{"formula": "SrCaAg2Zn2Si4", "sg": "No. 21", "xc": "DFT-PBEsol", "enthalpy of formation [eV per atom]": -0.36}
{"formula": "TaNbW3", "sg": "No. 107", "xc": "SevenNet-l3i5 (machine-learned potential)", "enthalpy of formation [eV per atom]": -0.12}
{"formula": "Ba2La2Te3S", "sg": "No. 8", "xc": "DFT (r2SCAN)", "enthalpy of formation [eV per atom]": -2.04}
{"formula": "InAl4PAs4", "sg": "No. 160", "xc": "PBEsol+D3(BJ)", "remark": "doubtful: it includes the strain energy of another functional's geometry", "enthalpy of formation [eV per atom]": -0.34}
{"formula": "In5PAs2Sb2", "sg": "Imm2", "xc": "SOGGA", "enthalpy of formation [eV per atom]": -0.08}
{"formula": "WAu2Ag", "sg": "No. 123", "xc": "DFT-PBEsol", "enthalpy of formation [eV per atom]": 0.18}
{"formula": "Sn3Pb3C4Ge2", "sg": "No. 8", "xc": "hybrid DFT (HSE06)", "enthalpy of formation [eV per atom]": 0.96}
{"formula": "α-NaFeO2-type SrHfN2", "sg": "No. 166", "xc": "DFT (LDA)", "enthalpy of formation [eV per atom]": -1.82}
{"formula": "Ca2ScN3", "sg": "No. 71", "xc": "DFT-PBEsol", "enthalpy of formation [eV per atom]": -0.90}
{"formula": "Rh2Ir", "sg": "Immm", "xc": "r²SCAN+rVV10", "remark": "doubtful: it includes the strain energy of another functional's geometry", "enthalpy of formation [eV per atom]": -0.03}
{"formula": "Al4NPAs2", "sg": "No. 111", "xc": "DFT (r2SCAN)", "enthalpy of formation [eV per atom]": -0.67}
{"formula": "Na2CuSiS2Se2", "sg": "No. 42", "xc": "DFT (r2SCAN)", "enthalpy of formation [eV per atom]": -0.76}
{"formula": "Sr4S3O", "sg": "No. 12", "xc": "DFT (r2SCAN)", "enthalpy of formation [eV per atom]": -2.39}
{"formula": "VPtTe4", "sg": "No. 164", "xc": "rVV10", "enthalpy of formation [eV per atom]": -0.28}
{"formula": "Mn3PtAs", "sg": "P-4m2", "xc": "DFT (LDA)", "enthalpy of formation [eV per atom]": 0.47}
{"formula": "Ga2AlBAs4", "sg": "No. 160", "xc": "DFT-PBEsol", "enthalpy of formation [eV per atom]": -0.12}